First-principles data

The reaction Si-C + H2S → Si-SH + H-C of one molecule with one Si-C bond in amorphous SiOCN with 11 at.% H (Si<sub>40</sub>O<sub>40</sub>N<sub>18</sub>C<sub>10</sub>H<sub>14</sub> model) (at one 1.88 Å bond picked as typical, with the attacked Si bonded to 2 O, 1 N and 1 C, and the leaving C to 2 H and 2 Si at angles of 106°, 106° and 129° to the bond, at the transition state) was studied in r2SCAN+rVV10 (remark: the glass is a bond-switching model), where its Bader charge on the attacked Si atom equals 3.04 e, its leaving C Bader charge equals -1.25 e, its partial charge (Bader) on the molecule's S equals -0.42 e and its transferred-H Bader charge equals 0.22 e.

Within hybrid DFT (HSE06), a defect pair of a nitrogen-for-oxygen substitution and an yttrium-for-aluminum substitution in sapphire (alumina) (charge 0, spin 1/2, about C1 symmetry, nucleus: N with 3 Al at 1.88 to 1.99 Å and 1 Y at 2.31 Å, part of the defect and with the most spin) is found to have a ¹⁴N Fermi contact hyperfine constant of 21.5 MHz, an axial part b of the ¹⁴N hyperfine interaction (A∥ = a<sub>iso</sub> + 2b) of 38.7 MHz, a ¹⁴N quadrupole coupling constant e²qQ/h of 6.09 MHz, a η<sub>Q</sub> of 0.17, a Voronoi atomic spin population ρ of 0.839 electrons and a s-orbital spin population in the atom's PAW sphere of 0.018 electrons.

Within DFT (r2SCAN), As on Ge's site next to Si on Ge's site in rutile GeO2 (P42/mnm) (charge +1) is found to have a Bader charge of one O atom 0.8 Å from the defect center of -1.30 e, an average Bader charge of 2 O atoms 2.0 Å from the defect center of -1.41 e, a Bader charge of one O atom 2.1 Å from the defect center of -1.23 e, an average Bader charge of 2 O atoms 2.6 Å from the defect center of -1.24 e, a Bader charge of one Ge atom 2.6 Å from the defect center of 2.58 e and a Bader charge of one Ge atom 2.7 Å from the defect center of 2.58 e.

Within DFT (r2SCAN), a freestanding (100) thin film (t = 3.07 nm) of cubic cobalt monosilicide (P2<sub>1</sub>3) (56 atomic layers, both faces Co/Si-terminated and cut 1.32 Å above the next Co/Si layer, 300 K, current along the more conductive in-plane <100> axis) (remark: not checked against measurements; magnetic here, unlike the bulk, perhaps spuriously; functionals differ widely on its moments) is found to have a ballistic electrical conductance per unit transverse length of 5.03 G₀/nm, a G<sub>ballistic</sub>/A of 0.127 ×10¹⁵ S/m², a per-area ballistic conductance ratio (G/A)/(G/A)_bulk of 1.93, a (σ/τ)/(σ/τ)_bulk at equal constant τ of 1.70 and a relative contribution of the majority spin channel to the total ballistic conductance of 33 %.

A strontium-for-aluminum substitution in wurtzite aluminum nitride (P6<sub>3</sub>mc) (charge 0, spin 1/2, about Cs symmetry, nucleus: Al with 4 N at 1.85 to 1.90 Å, 1.9 Å from the atom with the most spin, mean of 2 alike) was studied in r2SCAN on HSE06 geometries (remark: the sign means little, as η is near 1), where its e²qQ/h of ²⁷Al equals 5.44 MHz.

An O atom (neighbours Ga at 1.84 Å (which has 4 O), Ga at 1.84 Å (4 O), Zn at 2.05 Å (4 O); 2.13 Å from the defect) at an O vacancy (charge +2; the missing O was bonded to 1 Ga and 2 Zn; nearest metals Ga at 1.9 Å, Zn at 2.9 Å, Ga at 2.9 Å, Zn at 3.0 Å and Zn at 3.1 Å) in amorphous Ga-Zn mixed oxide with a molar Ga-to-Zn ratio of 2:1 (1 eV broadening, energy scale calibrated to ZnO's measured peak) was studied in r2SCAN with half a core hole (remark: such values missed their lab check; a learned potential made the glass), where its O K-edge XANES onset energy at σ = 0.25 Mb equals 532.39 eV, its E<sub>centroid</sub> (O K-edge XAS, 528–548 eV) equals 539.26 eV, its O K-edge XANES peak energy (peak 1 of 3) equals 534.0 eV, its energy of the 2nd of 3 peaks in the O K-edge XANES equals 536.6 eV and its position of the 3rd of 3 oxygen K-edge X-ray absorption peaks equals 542.1 eV.

An O atom (bonded to 2 In and 2 Ga; 2.91 Å from the defect) at interstitial H (charge +1; as a hydroxyl; nearest metals Ga at 2.4 Å, Zn at 2.4 Å, Zn at 2.7 Å, In at 3.0 Å and In at 3.2 Å) in amorphous In-Ga-Zn oxide (In:Ga:Zn = 3:1:1) was studied in HSE06 on r2SCAN geometries (remark: such values missed their lab check; a learned potential made the glass), where its ¹⁷O quadrupolar coupling constant C_Q equals 2.90 MHz.

O vacancy with added N near the amorphous Hf<sub>0.5</sub>Zr<sub>0.5</sub>O<sub>2</sub>/amorphous SiO<sub>2</sub> interface (1.2 Å into the amorphous Hf0.5Zr0.5O2 from interface 1) was studied in hybrid DFT (HSE06) (remark: one site in one model; a metastable level; the defect moves or rebonds away from this site; includes a wider rearrangement of the stack; its depth differs with its charge; this method missed its lab check), where its Fermi level above the amorphous Hf<sub>0.5</sub>Zr<sub>0.5</sub>O<sub>2</sub> VBM at which charge states +3 and +2 have equal formation energy equals 2.86 eV and its Fermi level above the amorphous Hf<sub>0.5</sub>Zr<sub>0.5</sub>O<sub>2</sub> VBM at which charge states +2 and +1 have equal formation energy equals 2.48 eV.

Within rev-vdW-DF2, the band of the Si-Cl stretch of Cl bonded to Si (mixed with the symmetric Mo-Si stretch of Si bonded to Cl and three Mo; one mode per cell) at the reacting site before the step SiH2Cl* → SiH2* + Cl* (earlier: SiH2Cl2 dissociates at its bond to Cl) on clean Mo(110) surface (1.1 nm² cell) (remark: not checked against measurements) is found to have an infrared intensity per cell for polarization perpendicular to the surface of 63 km/mol.

HCO adsorbed on Ir(111) precovered with 1.9 hfac per nm² (1.61 nm² cell, hfac: hexafluoroacetylacetonate) was studied in RPBE//rev-vdW-DF2 (remark: the same calculation in rev-vdW-DF2 missed its lab check on clean surfaces; the clean surface's cell may differ in width), where its change in adsorbate binding energy from the clean surface (positive = weakened, negative = strengthened) equals 0.22 eV.

An O atom (bonded to 3 Ga; 2.38 Å from the defect) at an O vacancy with one H 3.2 Å away (charge -1; as H on metal; the missing O was bonded to 1 In and 2 Ga; the metals nearest to the vacant site are In at 1.7 Å, Ga at 1.7 Å, Ga at 2.2 Å, Ga at 2.6 Å and Ga at 3.5 Å) in amorphous In-Ga mixed oxide with a molar In-to-Ga ratio of 1:1 was studied in HSE06 on r2SCAN geometries (remark: such values missed their lab check; a learned potential made the glass; metals trap two of the electrons, and in HSE06 such forms are almost never as stable as charge +1; includes a lasting rearrangement of the glass), where its ¹⁷O quadrupolar coupling constant C_Q equals 5.82 MHz.

Within hybrid DFT (HSE06), Si_Se point defect in suspended monolayer 1T-ZrSe<sub>2</sub> (remark: depends on the cell's size; a charge is only barely stable; such values missed their lab check) is found to have a trap level E<sub>t</sub> − E<sub>v</sub> (0/2-) of 1.07 eV, a trap depth E<sub>c</sub> − E<sub>t</sub> (0/2-) of 0.13 eV and a position of the 0/-2 defect transition level relative to E<sub>vac</sub> of -5.11 eV.

A surface Cu atom (bonded to O, and to O of the adsorbate; 0.6 Å below the adsorbate-free surface's top heavy atom; one of 2 alike) beside reacted hexafluoroacetylacetone (enol) (split into C5HF6O2 (on Cu) and H (on O)) on bare Cu2O(111) (coverage 0.81 per nm²) was studied in r2SCAN ΔSCF on r2SCAN+rVV10 geometries (remark: its lab check passed, but had no case like this; another termination may be more stable; the surface is metastable, as it has a lower form; includes a rearrangement of the slab; its calibration, in a metal, may not carry over; other products may be lower; less sure for a transition metal in a compound), where its Cu 2p3/2 binding energy (referenced to the vacuum level of the adsorbate-free surface, calibrated to one measured line) equals 937.65 eV.

A Si dangling bond (backed by three Si, a centre of the Pb family) near the interface of Si(001)/SiO<sub>2</sub> interface, model 2 (1.1 Å into the Si from interface 1, total charge -1, reaction: Si-H → H in one of that atom's back bonds) was studied in r2SCAN + harmonic transition-state theory (remark: one path at one site in one model; a carrier stays in the bands, so the reacting atoms have another charge; only H's modes are counted, with one too many at the saddle; no tunnelling; the same calculation in HSE06 missed its lab check), where its hydrogen/deuterium rate ratio of the forward reaction at 125 °C equals 1.2, its hydrogen/deuterium rate ratio of the forward reaction at 400 °C equals 1.1, its k<sub>H</sub>/k<sub>D</sub> for the reverse reaction at 125 °C equals 0.9 and its k<sub>H</sub>/k<sub>D</sub> for the reverse reaction at 400 °C equals 1.0.

the oxidative addition reaction CuI + H<sub>2</sub>O → CuH(OH)I in the gas phase was studied in CCSD(T)//ωB97X-D3(BJ) (remark: the same calculation in ωB97M-V missed its lab check on transition metals' reaction enthalpies; a large T1 diagnostic; a species has a lower, rearranged form; a species is a high-lying triplet, not what would really form), where its Δ<sub>r</sub>H(298 K) equals 251.0 kJ/mol.

the gas-phase reaction RhCl(CO)<sub>2</sub> + PH<sub>3</sub> → Rh(PH<sub>2</sub>)(CO)<sub>2</sub> + HCl was studied in collision-limit rate theory on PW6B95-D3(BJ)//ωB97X-D3(BJ) (remark: the same calculation in ωB97M-V missed its lab check on rates; no saddle was found, and the real rate may be far lower; the pair may be trapped as a complex), where its upper bound on log10 k<sub>HPL</sub> at 100 °C (k in cm³/molecule/s) equals -15.1, its upper bound on log10 k<sub>HPL</sub> at 200 °C (k in cm³/molecule/s) equals -13.9, its upper bound on log10 k<sub>HPL</sub> at 300 °C (k in cm³/molecule/s) equals -13.0 and its upper bound on log10 k<sub>HPL</sub> at 400 °C (k in cm³/molecule/s) equals -12.4.

Be on B's site next to C on N's site in h-BN (P63/mmc) (at the measured lattice, charge +1, spin 1/2, about Cs symmetry, nucleus: B with 3 N at 1.44 to 1.46 Å, 1.46 Å from the atom with the most spin, mean of 2 alike, the higher in isotropic coupling's size of 2 such) was studied in r2SCAN on HSE06 geometries, where its boron-11 quadrupole coupling constant (QCC) equals 3.81 MHz and its Voronoi atomic spin population ρ equals -0.002 electrons.

Within G0W0@ωB97X-D3(BJ)//ωB97X-D3(BJ), gaseous Ta(GeH3)Cl4 (name: tetrachloro(germyl)tantalum) (remark: not checked against measurements) is found to have a vertical ionization energy from occupied level 7 (counted from the HOMO, degenerate levels as one) of 12.4 eV, a vertical ionization energy from occupied level 8 (counted from the HOMO, degenerate levels as one) of 13.0 eV, a vertical ionization energy from occupied level 9 (counted from the HOMO, degenerate levels as one) of 13.1 eV, a vertical ionization energy from occupied level 10 (counted from the HOMO, degenerate levels as one) of 13.6 eV, a vertical ionization energy from occupied level 11 (counted from the HOMO, degenerate levels as one) of 13.8 eV and a vertical ionization energy from occupied level 12 (counted from the HOMO, degenerate levels as one) of 13.9 eV.

Within rev-vdW-DF2, the reaction PH* → H* + P* on Al/Cu-terminated θ-CuAl2(101) is found to have a length of the breaking P-H bond in the transition state of 1.95 Å, a ν‡ (magnitude of the imaginary frequency, fixed slab) of 823 1/cm, a q<sub>ads</sub>(TS), net Bader charge of -1.39 e and a zero-point energy contribution to the forward activation barrier of -0.07 eV.

Within DFT (r2SCAN), a pair of substitutional Ti and F atoms on the Cu sublattice of cubic copper (Fm-3m) (108-site supercell, 4.17 Å apart, on lattice sites 3.57 Å apart, sharing no host neighbours) is found to have a d<sub>min</sub>(F-Cu) of 2.19 Å and a displacement of F from the ideal lattice site of 0.59 Å.

Within HSE06-D3(BJ)//r2SCAN+rVV10, the reaction O-WF5* + BH3 → O-WHF4* + BH2F (ligand swap with a co-reactant; following O-H* + WF6 → O-WF5* + HF; the grafted W is bonded to one O of the surface) on α-cristobalite SiO<sub>2</sub>(101) with single silanols (one OH per surface Si) at 4.9 per nm² (1.63 nm² cell) (remark: not checked against measurements; a higher saddle may lie on the way; a lower path may exist) is found to have a ΔE‡ (from the adsorbed state) of 0.92 eV, a TS energy vs. separated reactants of -0.04 eV, a reverse barrier height with respect to an intermediate of 0.47 eV and an energetic span of the reaction path, desorption included (largest rise from any state to a later one) of 1.05 eV.

Within r2SCAN on r2SCAN+rVV10 geometries, a C atom (in C4H10Al; bonded to 2 H, C and Al, and to Hf of the surface) of reacted AlEt3 (split into C4H10Al (on Hf and O) and C2H5 (on Hf)) on bare monoclinic HfO2(001) (coverage 0.95 per nm²) (remark: the surface is metastable, as it has a lower form; other products may be lower) is found to have a C Bader charge (ground state) of -0.76 e, a Bader charge of C with the core hole (hole charge included) of -1.36 e and a ΔN<sub>Bader</sub> of the adsorbate (core-hole state minus ground state, overestimates charge transfer) of 0.21.

Within hybrid DFT (HSE06), a nitrogen interstitial defect in monoclinic zirconia (P2<sub>1</sub>/c) (net spin 1 μB at charge 0 and 0 μB at charge -1, in a metastable form at charge 0) (remark: one charge is never the lowest (negative U); such energies were too low in their lab check) is found to have a photon energy of vertical emission on electron capture at charge 0, if radiative of 1.27 eV and an optical ionization energy (vertical) for electron detrapping from charge -1 of 4.31 eV.

An In atom (with a share of the trapped electrons; neighbours O at 2.16, 2.28 and 2.52 Å; nearest metal Ga at 3.02 Å; 2.48 Å from the defect) at interstitial H (charge -1; as a hydroxyl; nearest metals In at 2.5 Å, Zn at 2.6 Å, In at 2.7 Å, In at 2.7 Å and Zn at 2.8 Å) in amorphous indium gallium zinc oxide with an atomic ratio of In:Ga:Zn = 1:2:1 was studied in HSE06 ΔSCF on r2SCAN geometries (remark: not checked against measurements; a learned potential made the glass; it may ionize in a larger cell; metals trap two of the electrons, and in HSE06 such forms are almost never as stable as charge +1; includes a lasting rearrangement of the glass; without the cell's charged background, about 0.2 eV higher per unit of positive charge), where its ΔBE(In 3d) relative to the In mean in the defect-free film equals -0.59 eV.

Within CCSD(T)//ωB97X-D3(BJ), the gas-phase dissociative electron attachment e⁻ + Mo(CO)(PMe3) → Mo(CO)⁻ + PMe3 (remark: not checked against measurements; some of this molecule's thresholds have a large triples correction; a ground state's spin is unsure) is found to have a thermochemical onset at 0 K of 0.71 eV.

the reaction cyclo[CH(SiCl2)CHCHCHCH]* → cyclo[CH(SiCl)CHCHCHCH]* + Cl* on Si-terminated C49-TiSi2(021) (axes a < c < b) was studied in harmonic transition-state theory on RPBE//rev-vdW-DF2, where its log10 of the rate constant of the forward reaction in s⁻¹ at 200 °C equals 8.6, its log10 of the rate constant of the forward reaction in s⁻¹ at 300 °C equals 9.3, its log10 of the rate constant of the forward reaction in s⁻¹ at 400 °C equals 9.8 and its log10 of the reverse rate constant in s⁻¹ at 300 °C, per site at unit coverages equals 5.0.

A defect pair of a nitrogen-for-oxygen substitution and a zinc-for-indium substitution in bixbyite indium oxide (Ia-3) (charge +2, spin 1, on the In site with 6 O at a mean 2.19 Å, about C1 symmetry, nucleus: N with 1 O at 1.26 Å and 1 Zn at 2.21 Å, part of the defect and with the most spin) was studied in r2SCAN on HSE06 geometries, where its ¹⁴N quadrupole coupling constant e²qQ/h equals 2.11 MHz and its Voronoi atomic spin population ρ equals 1.192 electrons.

a gold adatom on aluminum (100) was studied in RPBE (remark: the same calculation in r2SCAN+rVV10 missed its lab check on metal adatoms), where its E<sub>b</sub> of the adatom relative to the free atom (negative = bound) equals -3.371 eV.

Within HISS, Ag on Si's site in 3C-SiC (F-43m) (net spin 3 μB at charge 0 and 2 μB at charge -1) (remark: the spin is unsure) is found to have a configuration coordinate displacement ΔQ for the 0/-1 transition of 0.76 amu^½ Å and a largest atomic displacement between the 0 and -1 charge states of 0.05 Å.

ZnO (space group P63mc) doped with 1.2×10²¹ cm⁻³ Bi (2.78% of the Zn sublattice) (periodic array of neutral dopants, at the undoped r2SCAN lattice, no spin-orbit coupling) was studied in LAK on r2SCAN geometries (remark: not checked against measurements), where its Bi p level center in the CB above the VBM equals 3.98 eV, its bottom of the Bi p level in the conduction band (above the valence band edge) equals 3.82 eV, its upper edge of the Bi p band in the conduction band, relative to the VBM equals 4.32 eV, its Bi p level filling (conduction band) equals 0.0 % and its share on Bi of the Bi p level in the conduction band equals 32 %.

A defect pair of a boron-for-magnesium substitution and a scandium-for-magnesium substitution in rock-salt magnesium oxide (charge 0, C1 symmetry, local vibrational mode: the 2nd highest of 2, an asymmetric O-B-O stretch) was studied in DFT (r2SCAN) (remark: its lab check passed, but had no case like this), where its change in harmonic wavenumber when the defect's boron-11 atom is replaced by boron-10 equals 19.5 1/cm.

hydrolysis of the Ti–O bond in the TiO<sub>2</sub> cluster model Ti(OH)<sub>3</sub>-OTi(OH)<sub>3</sub> by H2O in aqueous solution (4 further explicit waters, in pure water, hydrolysis) was studied in r2SCAN-D4/SMD//B3LYP-D4 (remark: this method missed its lab check; includes the metal's uptake of water; the metal may hold too few waters; forms with a further bridge, which can be much lower, were left out), where its relative Gibbs energy of the pre-reactive complex (25 °C, separated reactants as zero) equals -10.4 kJ/mol, its Gibbs energy of the activated complex for titanium–oxygen bond rupture minus that of the isolated reactants at 25 °C equals 37.0 kJ/mol and its free energy of the product complex with respect to the isolated reactants at 25 °C equals 25.8 kJ/mol.